Calculated properties

rVV10 predicts that Sn2Te3 (space group R-3m) (+1.5% biaxial strain in the (0001) plane) has a volume of 34.0 Å³/atom.